crystal & symmetry & system & functional & remark & result \\
\hline
gas-phase reaction TeEt2 → TeEt + Et & - & - & CCSD(T)//PBE0-D3(BJ) & - & bond dissociation energy at 298 K (as an enthalpy) 218.5 kJ/mol \\
monoclinic HfO2 & P21/c & C on O's site next to interstitial H, on the O site with 4 Hf neighbours at a mean 2.20 Å, net spin 1 μB at charge -2 and 0 μB at charge -3 & HSE06 & one charge is never the lowest (negative U); the pair isn't bound at some charges; the host also self-traps holes; from an extrapolated curve; such barriers missed their lab check, and real ones can be far lower & classical thermal barrier for hole capture from the 1D configuration-coordinate model, starting charge state -3 1.44 eV \\
monoclinic (P21/c) ZrO2 with Y on 12.5% of the cation sites and Mo on 6.25% of the cation sites & - & stress-free, one quasi-random Zr26Y4Mo2O64 cell & LDA & not checked against measurements & shortest pseudocubic lattice parameter 5.105 Å; b$_{pc}$ (a$_{pc}$ ≤ b$_{pc}$ ≤ c$_{pc}$) 5.201 Å; length of the longest pseudocubic cell edge 5.236 Å \\
low-density amorphous InGaZnO$_4$ (5.53 g/cm³) & - & O atom (bonded to 1 In, 1 Ga and 2 Zn; to 1 Ga and 2 Zn without the defect; 3.64 Å from the defect) at an O vacancy (charge 0; the missing O was bonded to 2 In and 2 Zn; nearest metals In at 1.6 Å, In at 1.9 Å, Zn at 2.4 Å, Zn at 3.1 Å and Ga at 3.6 Å) & r2SCAN & such values missed their lab check; a learned potential made the glass; the sign means little, as η is near 1 & ¹⁷O quadrupole coupling constant (C_Q) -3.42 MHz; quadrupolar asymmetry parameter η$_Q$ 0.90 \\
CH3NC(CH3)NC adsorbed on Al/Ni-terminated NiAl(110) & - & - & optB88-vdW//rev-vdW-DF2 & the same calculation in rev-vdW-DF2 missed its lab check & formation energy referenced to gas-phase CH$_4$, NH$_3$ and H$_2$ 4.68 eV \\
wurtzite AlN & P63mc & interstitial H next to interstitial N, charge +1, spin 1/2, about C1 symmetry & r2SCAN on HSE06 geometries & - & total spin population on the Al atoms 0.05 electrons; total spin population on the H atoms 0.01 electrons; total spin population on the N atoms 0.94 electrons \\
ZrHfO$_4$ & No. 65 & Cr interstitial defect ($\mathrm{Cr_{i}}$) & HSE06 & a lower state may be missing; a further charge may be stable; this method missed its lab check & highest thermodynamically stable charge state 4 e; lowest stable defect charge state 0.00 e \\
Mo substituting for B in free-standing single-layer h-BN & - & - & r2SCAN+rVV10 & the conduction band edge is a weakly bound state; such values missed their lab check & donor ionization energy (0/+) 4.81 eV \\
AlHMe2 adsorbed on Si(100)-(2×1), with one OH and one H on each dimer, and every OH on the same side of the row & - & non-dissociative adsorption, θ = 0.85 nm⁻² & r2SCAN+rVV10 & - & distortion energy of the surface on adsorption 0.19 eV; adsorbate distortion energy 0.29 eV; interaction energy (E$_{int}$) of the distorted fragments, adsorbate and surface -1.93 eV; E$_{ads}$,nl (nonlocal dispersion part of the adsorption energy) -0.24 eV \\
In-Ga-Zn oxide (amorphous, 4:1:1 metal atomic ratio) & - & In atom (bonded to 5 O; 2.76 Å from the defect) at interstitial H (charge +1; as a hydroxyl; nearest metals In at 2.4 Å, In at 2.8 Å, In at 2.8 Å, In at 2.9 Å and Ga at 3.0 Å) & r2SCAN & such values missed their lab check, which had only other elements; a learned potential made the glass & QCC C_Q for In-115 -200 MHz; quadrupolar asymmetry parameter η$_Q$ 0.60 \\
In-Ga-Zn oxide (amorphous, 10:1:1 metal atomic ratio) & - & O atom (bonded to 2 In and 1 Ga at 1.87 to 2.21 Å), undefected host, quenched structure no. 4 & HSE06 on r2SCAN geometries & such values missed their lab check; a learned potential made the glass & ¹⁷O quadrupole coupling constant (C_Q) 6.22 MHz \\
Cu/Cu(111), single adatom at a B-type step & - & - & transition-state theory on r2SCAN+rVV10 & this method missed its lab check on barriers; only a scale, as the barrier is under 3 kT & terrace hopping rate per path at 25 °C 2.3e+11 s⁻¹; terrace hopping rate per path at 100 °C 3.6e+11 s⁻¹; terrace hopping rate per path at 250 °C 5.8e+11 s⁻¹; terrace hopping rate per path at 400 °C 7.6e+11 s⁻¹ \\
gallium zinc oxide (amorphous, 1 Ga per 2 Zn) & - & O atom (bonded to 3 Ga; 2.84 Å from the defect) at interstitial H (charge +1; as a hydroxyl; nearest metals Zn at 2.3 Å, Ga at 2.4 Å, Ga at 2.8 Å, Zn at 3.0 Å and Zn at 3.1 Å) & HSE06 on r2SCAN geometries & such values missed their lab check; a learned potential made the glass; includes a lasting rearrangement of the glass & ¹⁷O quadrupole coupling constant (C_Q) 4.82 MHz \\
FeSi-type RuSi & - & Br on the Si site (BrSi) & r2SCAN & - & number of unpaired electrons in the +1 charge state 0.0; number of unpaired electrons in the 0 charge state 1; Br local moment for q = 0 (PAW sphere) 0.01 μB \\
perovskite SrTiO$_3$:Nb,N (1 Nb_Ti + 1 N_O per 4 f.u.) & - & lowest-energy configuration found, zero stress, space group P1, pseudocubic axes with a ≤ b ≤ c & PBEsol & the same calculation in PBEsol on the r2SCAN+rVV10 structure missed its lab check & high-frequency dielectric constant along a 6.22; clamped-ion permittivity along the b axis 6.22; c-axis electronic dielectric constant 6.39 \\
clean TiN (100) facet & - & reaction [C6H5N]H* + MoF6 → [C6H5N]MoF5* + HF at a full inhibitor layer of aniline (bound by aniline → C6H6N* + ½ H2; 4.5 per nm²), less one molecule per cell,, at a gas pressure of 10 Pa, in a 1.78 nm² simulation cell & transition-state theory on r2SCAN+rVV10 & not checked against measurements; from a constrained structure, not a true saddle; the adsorbed precursor is ionized, so this holds only at about one per cell; the top may be a constrained point on the way into the layer; with estimated vibrations & log10(A / s⁻¹) for the reaction from the adsorbed state at 400 °C 12.2; log10 of the forward rate constant from the adsorbed state (s⁻¹) at 400 °C 9.2 \\
Si-for-Mo substitution in a metal-insulator-metal structure (Mo(110) electrodes, amorphous Al$_2$O$_3$, 6.2 excess O per nm²) & - & topmost electrode plane facing the oxide at interface 1, 6 Mo + 3 O ligands, N$_s$ = 8.9×10¹³ cm⁻² & r2SCAN & one site in one model & nearest-neighbor distance of the Si atom, to Mo 2.51 Å; q$_B$(Si), the net Bader charge -0.35 e \\
O vacancy near the amorphous Al$_2$O$_3$/amorphous SiO$_2$ interface & - & distance to interface 1 = 4.4 Å, in a-Al$_2$O$_3$, Al coordination number 3 & HSE06 & one site in one model; not converged with the cell's size; a lower structure may be missing; this method missed its lab check; includes rebonding & mass-weighted displacement ΔQ between charge states +2 and 0 23.2 amu^½ Å \\
(001)Si/SiO$_2$ structure & - & Si dangling bond (backed by three O) (charge 0; spin moment 1 μB; 3.1 Å into the amorphous SiO2 from the interface; nearest its centre are Si at 0.0 Å, O at 1.6 Å and O at 1.6 Å) in a stack & PBEsol on HSE06 geometries & atoms' shifts narrowly missed their lab check; one small model of the interface & defect-induced O 1s BE shift in the initial-state approximation (one atom, 3.5 Å from the defect center) 0.01 eV; defect-induced O 1s BE shift in the initial-state approximation (one atom, 3.7 Å from the defect center) 0.01 eV; mean initial-state O 1s core-level shift (CLS) in binding energy due to the defect for 2 atoms at 3.8 Å from its centre 0.01 eV; mean initial-state O 1s core-level shift (CLS) in binding energy due to the defect for 3 atoms at 3.9 Å from its centre 0.00 eV; defect-induced O 1s BE shift in the initial-state approximation (one atom, 4.0 Å from the defect center) -0.01 eV \\
benzene adsorbed on bare monoclinic ZrO2(-111) & - & non-dissociative adsorption, θ = 0.75 nm⁻² & RPBE-D3//r2SCAN+rVV10 & - & electronic adsorption energy ΔE$_{ads}$, exothermic negative -0.77 eV \\
pseudomorphic osmium on zirconium (0001) & - & - & r2SCAN+rVV10 in VASP & this method missed its lab check on wetting; the slab's magnetism may be an artefact & binding energy per atom of the first monolayer relative to free atoms (positive = bound) 7.56 eV; energy per film atom to move the first monolayer from on top of the substrate to just below its top layer -0.78 eV \\
GaN(10$\bar{1}$0) fully covered by NH$_2$ on the top Ga sites and H on the top N sites, one per site & - & reaction N-GaMe2* + NH3 → N-GaMe(NH2)* + CH4 (co-reactant's ligand exchange; following N-H* + GaMe3 → N-GaMe2* + CH4; the grafted Ga is bonded to one N and one NH2 of the surface), in-plane supercell area 0.99 nm² & transition-state theory on ωB97M-V//r2SCAN+rVV10 & r2SCAN+rVV10 missed its lab check on barriers & lg(r/s⁻¹) per free surface site, gas → TS, 1 Torr, 100 °C -19.4; lg(r/s⁻¹) per free surface site, gas → TS, 1 Torr, 200 °C -14.6; lg(r/s⁻¹) per free surface site, gas → TS, 1 Torr, 300 °C -11.4; lg(r/s⁻¹) per free surface site, gas → TS, 1 Torr, 400 °C -9.1; log₁₀ of the first-order rate constant for reaction from the adsorbed state, in s⁻¹, at 100 °C -14.9; log₁₀ of the first-order rate constant for reaction from the adsorbed state, in s⁻¹, at 200 °C -8.9 \\
α-cristobalite SiO2(101) with 4.9 single silanols per nm² & - & C atom (bonded to H, 2 C and Sc; C-C 1.41 Å, C-Sc 2.49 Å; one of 10 alike) of intact adsorbed ScCp3, coverage 0.61 per nm² & r2SCAN ΔSCF on r2SCAN+rVV10 geometries & not checked against measurements; partly dissociated, with a bond stretched by over 18% & core-level C 1s binding-energy shift (relative to C bonded to H, 2 C and Sc in gaseous ScCp3) -0.35 eV; initial-state part of the C 1s shift (relative to C bonded to H, 2 C and Sc in gaseous ScCp3) 0.13 eV; final-state (screening) part of the C 1s shift (relative to C bonded to H, 2 C and Sc in gaseous ScCp3) -0.48 eV \\
breakdown of Al(C$_2$H$_5$)$_2$ already adsorbed on Al/Co-terminated CoAl(110) into Al(C$_2$H$_5$)* and C$_2$H$_5$* & - & - & r2SCAN+rVV10//rev-vdW-DF2 & this method puts whole depositions too far uphill; the slab's lower magnetic state isn't used & energy change of the surface reaction, each species adsorbed on its own -0.52 eV \\
Cl atom loss from gaseous TiOCl$_2$ to form TiOCl & - & - & CCSD(T)//ωB97X-D3(BJ) & not checked against measurements; some of this molecule's thresholds have a large triples correction & bond dissociation energy D_0 4.77 eV \\
beta-Si$_3$N$_4$ & - & defect pair of C on the Si site and a N vacancy (CSi–VN), charge -2, spin 1/2, on the N site with 3 Si at a mean 1.74 Å, about C1 symmetry, nucleus: Si with 4 N at 1.72 to 1.77 Å, 3.05 Å from the atom with the most spin & PBEsol on HSE06 geometries & the isotropic part lacks core polarization & Fermi-contact hyperfine coupling a for silicon-29 -29.6 MHz; b(²⁹Si) (A∥ = a + 2b) -2.83 MHz \\
isolated neutral Fe–Ga atom pair & - & lowest state found, E(AB) − E(A) − E(B) & scalar-relativistic CCSD(T) & not checked against measurements & pair interaction energy at an interatomic distance of 0.25 Å 8520.8 eV; pair interaction energy at an interatomic distance of 0.3 Å 5529.6 eV; pair interaction energy at an interatomic distance of 0.35 Å 3799.8 eV; pair interaction energy at an interatomic distance of 0.7 Å 402.4 eV; pair interaction energy at an interatomic distance of 0.8 Å 248.3 eV; pair interaction energy at an interatomic distance of 0.9 Å 152.8 eV \\
rutile TiO2 with 1 Al for Ti and 1 interstitial H in 8 formula units & - & lowest arrangement found, (110) film clamped to the lattice of IrO2, space group P1 & DD-PBE0 on r2SCAN+rVV10 geometries & not checked against measurements & theoretical energy band gap 3.61 eV \\
indium zinc oxide (amorphous, 2 In per 1 Zn) & - & O atom (neighbours In at 2.12 Å (which has 5 O), In at 2.16 Å (5 O), In at 2.20 Å (4 O), In at 2.30 Å (6 O); 2.41 Å from the defect) at an O vacancy (charge +1; the missing O was bonded to 3 In and 1 Zn; nearest metals In at 1.8 Å, In at 2.2 Å, Zn at 2.2 Å, In at 2.8 Å and In at 3.6 Å) & r2SCAN & a learned potential made the glass; it may ionize in a larger cell; this form is never the stable one in HSE06 & spin-up minus spin-down s-electron count in the atomic PAW sphere 0.007 electrons; atomic p spin population (PAW sphere) 0.043 electrons \\
gaseous PO2 & - & name: phosphorus dioxide & binary-encounter-Bethe (BEB) theory on Hartree-Fock orbitals with an ωB97M-V threshold & not checked against measurements & peak electron-impact TICS 4.98 Å²; electron energy at which the ionization cross section peaks 94 eV \\
Ruddlesden-Popper-type Ba$_3$Ti$_2$O$_7$ & - & (001) film at 0% biaxial strain, space group Fmm2, the ideal Ruddlesden-Popper cell's axes a ≤ b, single domain at 0 K and fixed strain & PBEsol & the same calculation in r2SCAN+rVV10 missed its lab check; functionals disagree on how polar it is; the cell is polar, so this may be a frozen ferroelectric's response & out-of-plane differential permittivity averaged over fields from −1 to +1 MV/cm 28.7; out-of-plane polarization change ΔP$_⊥$ under an applied field of 1 MV/cm 2.45 μC cm⁻²; ESD (1 MV/cm, field normal to film) 1.23 J/cm³ \\
oxygen vacancy in amorphous In–Ga–Zn–O (In:Ga:Zn = 2:1:1) & - & 171-atom model no. 3 & HSE06 (relaxed in HSE06) + transition-state theory with r2SCAN prefactors & a learned potential made the glass; not checked against measurements; the highest saddle's energy is only estimated & E$_a$ of defect diffusion in charge state +2, 100–400 °C 1.30 eV; log D$_0$ (base 10, D$_0$ in cm²/s) from the Arrhenius relation D = D$_0$ exp(-E$_a$/kT), q = +2, 100 to 400 °C -0.2 \\